DFT results

We ran DD-PBE0 on HSE06 geometries on interstitial Co in diamond cubic Si in Fd-3m (charge +1, spin 1, about Td symmetry, nucleus: Co with 10 Si at 2.42 to 2.74 Å, part of the defect and with the most spin) and found that its N↑ − N↓ in the atom's Voronoi cell is 1.595 electrons.
When a Sn_Hf center in monoclinic hafnium dioxide (charge -1, spin 1/2, about C1 symmetry, nucleus: Hf with 7 O at 2.06 to 2.23 Å, 4.0 Å from the atom with the most spin, mean of 2 alike) is calculated with r2SCAN on HSE06 geometries (remark: this charge is never the stable one), the N↑ − N↓ in the atom's Voronoi cell is 0.011 electrons.
When a P_Si center in β-trisilicon tetranitride in P63/m (charge 0, spin 1/2, about C1 symmetry, nucleus: Si with 4 N at 1.72 to 1.74 Å, 3.15 Å from the atom with the most spin) is calculated with DD-PBE0 on HSE06 geometries (remark: this charge is never the stable one), the N↑ − N↓ in the atom's Voronoi cell is 0.039 electrons.
When the (F_O + F_O) complex in α-quartz silicon dioxide in P3221 (charge +1, spin 1/2, about C1 symmetry, nucleus: Si with 2 O at 1.58 Å and 2 F at 1.59 to 1.86 Å, 2.84 Å from the atom with the most spin) is calculated with HSE (remark: this charge is never the stable one), the N↑ − N↓ in the atom's Voronoi cell is 0.208 electrons, the s-orbital spin population in the atom's PAW sphere is 0.016 electrons, the site-projected net spin of p character (PAW sphere) is 0.032 electrons and the atomic d spin population ρ_d (PAW sphere) is 0.021 electrons.
When a Co_Zn center in wurtzite zinc(II) oxide in P63mc (charge +1, spin 2, about Cs symmetry, nucleus: Co with 4 O at 1.86 to 1.89 Å, part of the defect and with the most spin) is calculated with PBEsol on HSE06 geometries (remark: not a gapped ground state in this method), the N↑ − N↓ in the atom's Voronoi cell is 2.859 electrons.
When O on C's site next to a vacancy of Si in 3C-SiC in F-43m (3C polytype, charge +1, spin 3/2, about C3v symmetry, nucleus: Si with 4 C at 1.84 to 1.89 Å, 1.84 Å from the atom with the most spin, mean of 6 alike) is calculated with PBEsol on HSE06 geometries (remark: a state with opposed spins is lower; not HSE06's ground state), the N↑ − N↓ in the atom's Voronoi cell is 0.016 electrons.
We ran HSE on a V_Si center in zinc-blende Si0.5Ge0.5 in F-43m (an ordered alloy, charge -1, spin 3/2, about Td symmetry, nucleus: Ge with 4 Si at 2.40 to 2.41 Å, 4.07 Å from the atom with the most spin, mean of 12 alike) and found that its N↑ − N↓ in the atom's Voronoi cell is 0.033 electrons, its s-orbital spin population in the atom's PAW sphere is 0.003 electrons, its site-projected net spin of p character (PAW sphere) is 0.018 electrons and its atomic d spin population ρ_d (PAW sphere) is 0.001 electrons.